Calculated properties

At the r2SCAN level, the complex formed by a substitutional P impurity and a monovacancy (P$_\text{Ge}$–V$_\text{Ge}$) in Ge-I (charge-state-specific ground-state geometry) (remark: the spin is unsure) shows a relaxation volume for q = -1, E$_F$ at the VBM of -20.1 Å3, a relaxation volume in charge state -1 with the Fermi level at the conduction band minimum of -27.6 Å3, a dE_f/dε_∥ ((001) biaxial strain, tension positive, charge state -1, E$_F$ = E$_{VBM}$) of 117 meV/%, a strain derivative of the defect formation energy for uniaxial stress along [110] (tensile strain positive), charge state -1, E$_F$ at the VBM, minimum over defect orientations of 17 meV/% and a max ∂E$_{form}$/∂ε for [110] uniaxial stress, tension positive, maximum taken over orientations, charge state q = -1, ε$_F$ = VBM of 98 meV/%. According to PBEsol on HSE06 geometries, Ga on Si's site next to Sn on Si's site in α-quartz SiO2 (P3221) (charge 0, spin 1/2, about C1 symmetry, nucleus: Si with 4 O at 1.59 to 1.62 Å, 3.34 Å from the atom with the most spin) has a site spin magnetisation (Voronoi-cell integration) of -0.001 electrons. According to RPBE//rev-vdW-DF2, the dissociation of adsorbed MoOBr into adsorbed MoBr and O on Mo/Si-terminated tetragonal MoSi$_2$(110) (remark: this method puts whole depositions too far uphill) has an energy change of the surface reaction, each species adsorbed on its own of 0.63 eV. At the r2SCAN ΔSCF on r2SCAN+rVV10 geometries level, a Cl atom (in ClF; bonded to F, and to O of the surface) of reacted ClF3 (split into ClF (on O) and 2 × F (on Hf)) on pristine (001) facet of m-HfO$_2$ (adsorbate coverage of 0.95 per nm²) (remark: not checked against measurements; the surface is metastable, as it has a lower form; other products may be lower; less sure, as electrons probably drifted into a level that the hole pulls down) shows a XPS chemical shift of Cl 2p3/2 vs. Cl bonded to 3 F in ClF$_3$(g) of -3.44 eV and a final-state contribution to the Cl 2p3/2 core-level shift relative to Cl bonded to 3 F in gas-phase ClF$_3$ of -2.45 eV. At the DD-PBE0 on HSE06 geometries level, Ga on Si's site next to Mg on Si's site in 4H-SiC (P63mc) (4H polytype, charge 0, spin 3/2, on the hexagonal site of Si and the quasi-cubic site of Si, about Cs symmetry, nucleus: Si with 4 C at 1.85 to 1.88 Å, 5.02 Å from the atom with the most spin, mean of 2 alike) (remark: the isotropic part lacks core polarization) shows a ²⁹Si Fermi contact term of 8.68 MHz and an anisotropic HF interaction constant b for ²⁹Si (defined by A∥ = a + 2b) of -0.30 MHz. At the RPBE + harmonic transition-state theory on rescaled r2SCAN geometries and vibrations level, C migration by the interstitial mechanism in Ti2AlN (P63/mmc) (at rest C takes a site of N and pushes that atom out, in the fastest direction, within the (001) plane) (remark: not checked against measurements; the lowest interstitial has a host atom off its site, which may take a high barrier to reach; in the undisturbed crystal it would dissolve less, bind to vacancies more strongly and perhaps move faster; reaching this path from the most stable site may cost more) shows a log₁₀ D (D in m²/s) at 100 °C of -31.4, a log₁₀ D (D in m²/s) at 400 °C of -20.4, a log₁₀ D (D in m²/s) at 800 °C of -15.2, an Arrhenius activation energy E$_a$ of diffusion at 400 °C of 1.84 eV and a log10 D$_0$ (D$_0$ in m²/s, T = 400 °C) of -6.6. At the r2SCAN level, the complex formed by a vacancy on the O sublattice and the H interstitial (V$_\text{O}$–H$_\text{i}$) in rhombohedral AlLaO$_3$ (charge +1, atom: Al with 5 O at 1.83 to 1.88 Å, 2.0 Å from the defect) (remark: the H fills the vacancy) shows a ground-state Bader charge of Al of 2.49 e and a Δq$_{Bader}$(Al) relative to the pristine bulk of -0.03 e. According to RPBE on rescaled r2SCAN geometries, S trapped at a vacancy of N in WN (Pm$\bar{3}$m) (sulfur with 4 W and 8 N in its coordination shell) (remark: not checked against measurements; the lowest interstitial has a host atom off its site, which may take a high barrier to reach; in the undisturbed crystal it would dissolve less, bind to vacancies more strongly and perhaps move faster) has a binding energy E$_b$ between the vacancy and the S interstitial (zero-point vibrations omitted, positive if binding is favourable) of 3.38 eV and an energy released when the vacancy captures an interstitial S atom (positive if exothermic, with r²SCAN zero-point correction) of 3.37 eV. According to rev-vdW-DF2, the reaction IrF6* + Si* → IrF5* + SiF* on Si-terminated IrSi(011) (axes b < a < c) precovered with 7.6 Si per nm² (supercell area of 1.57 nm²) (remark: this method missed its lab check on clean surfaces' barriers; the surface itself rearranges; the clean surface's value is doubtful; only an estimate, as no saddle converged; it binds differently on the clean surface; the top lies below the separated reactants or products) has a transition-state energy relative to that on the clean surface, both referenced to the gas phase of -1.78 eV. At the PBEsol level, the band of the bend of OH bonded to Ga and In (the 3rd highest in wavenumber of 3 such; 2 modes per cell) at the reacting site before the step O-H* + AlMe3 → O-AlMe2* + CH4 on amorphous InGaZnO$_4$ with 6.9 OH/nm² (1.2 nm² surface cell) (remark: such values missed their lab check in r2SCAN+rVV10; one small patch, and a learned potential made the glass) shows an intensity-weighted ⟨ν̃_harm⟩ of 809 cm^-1. According to RPBE//rev-vdW-DF2, RuO$_4$* → RuO$_3$* + O* on Ru/Si-terminated RuSi(110) (CsCl-type) with 14.4 Si per nm² already adsorbed (supercell area of 0.97 nm²) (remark: the surface itself rearranges; the layer rearranges into a higher form than its reference, and a lower one may exist; it may split as it lands; the barrier may be far too high, as the top wasn't joined to the reactant; no saddle, as the path falls straight to the products; further bonds break past the saddle) has a barrier along the proposed path, relative to the adsorbed reactant of 0.46 eV. According to r2SCAN+rVV10//rev-vdW-DF2, Rh(acac)(CO)2 adsorbed on Rh(111) precovered with 5.1 C2H5 per nm² (1.57 nm² cell, acac: acetylacetonate) (remark: the same calculation in rev-vdW-DF2 missed its lab check on clean surfaces; the slab's lower magnetic state isn't used) has an adsorbate binding energy (negative = attractive) of -2.23 eV and an adsorption energy penalty vs. the clean surface (positive = weaker binding) of 1.72 eV.